According to r2SCAN0, Ga4As3Sb [P-4m2] (on the lattice of In4As3Sb) (remark: doubtful: the run may have ended in a false, metastable or unconverged electronic or spin state) has a calculated smallest direct gap of 0.638 eV. In the lab, GaAs0.75Sb0.25 (alloy, F-43m) shows a band gap of 1.08 eV (film, 300 K, photoemission).

According to DSH, cubic Cs2HgTe [Fm-3m] has a calculated band gap of 2.8 eV.

At the HSE06+BSE level, Ga3GeCN3 [Pm] shows a real part of the complex refractive index at 589 nm with excitonic effects of 2.614.

According to r2SCAN, tetragonal CaPdN [P42/mmc] has a resistivity ρ at 300 K of 6 μΩ·cm.

According to HSE06, tetragonal SnSi5 [I-4m2] ([001] axis strained uniaxially by +1.5%) has a calculated band gap of 0.9 eV.

According to TPSS, tetragonal Ti3Mo2Al [P4/mmm] has a volume of 16 A^3/atom.

At the vdW-DF3-opt1 level, BeCd3Se4 [I-42m] shows a volume of 25 A^3/atom.

At the GFN1-xTB (tight binding) level, Ti3S3Se2Te [P3m1] (remark: doubtful: it relaxed to a cell whose proportions differ from the given one's by over 8%) shows a volume of 18 A^3/atom.

According to HSE06, tetragonal CdZnS2 [P-4m2] has a calculated band gap of 2.4 eV.

At the HSE06 level, sphalerite (ZnS) (sheared by +1.5% between the [110] and [001] axes) shows a calculated smallest direct gap of 3.345 eV. Experiment gives unstrained ZnS (zinc blende, F-43m) a band gap of 3.7 eV.

According to G0W0+BSE, orthorhombic AgC2N3 [Cmcm] has a binding energy Eb of the lowest-energy direct exciton of 0.657 eV, an EX (lowest bright state) of 4.318 eV and a real part of the complex refractive index at 589 nm with excitonic effects of 2.048.

According to PET-OMat-S (machine-learned potential), monoclinic In2AlAs2P [Cm] has a lowest optical-branch frequency at the BZ center (negative for an imaginary mode) of 59.53 cm⁻¹, an average lattice thermal conductivity at 300 K of 16.89 W/mK and a Tr(κL)/3 at 300 K with zero isotopic mass variance of 16.91 W/mK.

At the PBEsol level, orthorhombic Mn3Ni2 [Immm] (remark: doubtful) shows a magnetization M of 0.2 Bohr magnetons per atom.

According to PBEsol+SOC, tetragonal TiSi [P4/mmm] (using the TiAl cell parameters) has an average DOS within approximately ±0.2 eV of the Fermi level of 0.568 states/eV per atom.

According to PET-OMAD-S (machine-learned potential), rhombohedral Na2LaTlI6 [R3] (remark: without LO-TO splitting) has a highest Γ-point phonon frequency of 141 cm⁻¹.

At the LDA level, rutile GeO2 [P42/mnm] ([110] axis strained uniaxially by -1%) shows an energy difference ΔE with respect to the unstrained lattice of 1.339 meV atom⁻¹ and an applied uniaxial stress (σ > 0 for tension) of -4.743 GPa.